Computed values

Calculations on O on N's site next to Ti on Al's site in wurtzite AlN (space group P63mc) (charge -1, spin 3/2, about C1 symmetry, nucleus: Al with 1 O at 1.80 Å and 3 N at 1.86 to 1.88 Å, 3.21 Å from the atom with the most spin) with HSE yield a quadrupole coupling constant C_Q(²⁷Al) of 6.88 MHz, an asymmetry of the EFG tensor of 0.59, an integrated spin magnetization in the atom's Voronoi volume of 0.012 electrons, a local s-channel spin population (PAW-sphere projection) of 0.003 electrons, an integrated p spin density inside the atomic PAW sphere of 0.003 electrons and an integrated d spin density inside the atomic PAW sphere of 0.002 electrons.

Calculations on the Al-F pair (AlGe–FO) in α-quartz GeO2 (charge -1, spin 1/2, about C1 symmetry, nucleus: Al with 3 O at 1.72 to 1.74 Å and 1 F at 1.73 Å, part of the defect, 3.28 Å from the atom with the most spin) with r2SCAN on HSE06 geometries (remark: this charge is never the stable one) yield a quadrupole coupling constant C_Q(²⁷Al) of 6.14 MHz and an integrated spin magnetization in the atom's Voronoi volume of 0.002 electrons.